Simulation summary

[HSE] LiCaPaF8 [I-4]: calculated band gap = 6.50 eV